formula & symmetry & method & result \\
\hline
tetragonal Sn$_3$AlAg$_4$Sr$_2$ & No. 115 & r²SCAN & resistivity–mean free path product along the worst axis 20.8 ×10⁻¹⁶ Ω m² \\
Sc3ZnN & Cmcm & r²SCAN & resistivity–mean free path product along the worst axis 52.3 ×10⁻¹⁶ Ω m²; spin polarization P of the electric current -5 % \\
rhombohedral Zn$_{15}$Cu$_2$Zr$_2$ & No. 166 & r²SCAN & resistivity–mean free path product along the worst axis 19.0 ×10⁻¹⁶ Ω m² \\
orthorhombic Pt$_5$Pd$_5$Y$_2$ & No. 47 & r²SCAN & resistivity–mean free path product along the worst axis 16.8 ×10⁻¹⁶ Ω m² \\
monoclinic HgAsP & No. 8 & r²SCAN+rVV10 & resistivity–mean free path product along the worst axis 75.7 ×10⁻¹⁶ Ω m² \\
tetragonal AgRuCa$_2$N & No. 123 & r²SCAN & resistivity–mean free path product along the worst axis 38.5 ×10⁻¹⁶ Ω m² \\
orthorhombic Cu$_2$Mg$_3$Sc$_2$ & No. 65 & r²SCAN & resistivity–mean free path product along the worst axis 23.4 ×10⁻¹⁶ Ω m² \\
orthorhombic ZnTi$_3$C & No. 63 & r²SCAN & resistivity–mean free path product along the worst axis 39.3 ×10⁻¹⁶ Ω m² \\
ZrZnIn & C2/m & r²SCAN & resistivity–mean free path product along the worst axis 22.2 ×10⁻¹⁶ Ω m² \\
Ca4MgAg & P4/mmm & r²SCAN & resistivity–mean free path product along the worst axis 17.1 ×10⁻¹⁶ Ω m² \\
hexagonal AlGa$_4$Ca & No. 191 & r²SCAN & resistivity–mean free path product along the worst axis 17.5 ×10⁻¹⁶ Ω m² \\
Zr3Ni2PdZn3 & P-62m & r²SCAN & resistivity–mean free path product along the worst axis 19.0 ×10⁻¹⁶ Ω m² \\